We ran r2SCAN on an O atom (bonded to 1 In and 2 Ga; 2.87 Å from the defect) at an O vacancy (charge +2; the missing O was bonded to 3 Ga; nearest metals Ga at 2.1 Å, Ga at 2.3 Å, Ga at 2.7 Å, Ga at 2.7 Å and Ga at 3.8 Å) in non-crystalline In-Ga oxide of metal composition In:Ga = 1:5 (remark: not checked against measurements; a learned potential made the glass; without the cell's charged background, about 0.2 eV higher per unit of positive charge; with the core hole its sign may differ) and found that its initial-state O 1s binding energy relative to the average for oxygen in the defect-free film is 0.44 eV and its initial-state O 1s core-level binding energy shift relative to the same atom in the defect-free structure is 0.94 eV.
We ran r2SCAN on an O atom (bonded to 3 Ga; 2.75 Å from the defect) at an O vacancy (charge +2; the missing O was bonded to 2 Ga and 1 Zn; nearest metals Ga at 2.2 Å, Zn at 2.5 Å, Ga at 2.9 Å, Ga at 3.0 Å and Ga at 3.2 Å) in amorphous InGaZnO_x (In/Ga/Zn molar ratio 1/4/1) (remark: not checked against measurements; a learned potential made the glass; includes a lasting rearrangement of the glass; without the cell's charged background, about 0.2 eV higher per unit of positive charge; with the core hole its sign may differ) and found that its initial-state O 1s binding energy relative to the average for oxygen in the defect-free film is 0.43 eV and its initial-state O 1s core-level binding energy shift relative to the same atom in the defect-free structure is 0.31 eV.
When an O atom (bonded to 3 In and 1 Ga; 2.91 Å from the defect) at an O vacancy holding one H (charge -1; as H on metal; the missing O was bonded to 2 In and 1 Ga; nearest metals Ga at 1.5 Å, In at 2.0 Å, In at 2.6 Å, In at 3.2 Å and Ga at 3.2 Å) in amorphous In-Ga oxide (In:Ga = 2:1) is calculated with r2SCAN (remark: not checked against measurements; a learned potential made the glass; it may ionize in a larger cell; metals trap two of the electrons, and in HSE06 such forms are almost never as stable as charge +1; without the cell's charged background, about 0.2 eV higher per unit of positive charge; with the core hole its sign may differ), the initial-state O 1s binding energy relative to the average for oxygen in the defect-free film is -0.21 eV and the initial-state O 1s core-level binding energy shift relative to the same atom in the defect-free structure is 0.05 eV.
We ran r2SCAN on an O atom (bonded to 2 In and 2 Zn; 3.32 Å from the defect) at interstitial H (charge +1; as a hydroxyl; nearest metals In at 2.5 Å, Zn at 2.5 Å, Zn at 2.5 Å, Ga at 2.8 Å and Zn at 3.1 Å) in amorphous InGaZnO4 (remark: not checked against measurements; a learned potential made the glass; without the cell's charged background, about 0.2 eV higher per unit of positive charge; with the core hole its sign may differ) and found that its initial-state O 1s binding energy relative to the average for oxygen in the defect-free film is 0.14 eV and its initial-state O 1s core-level binding energy shift relative to the same atom in the defect-free structure is 0.07 eV.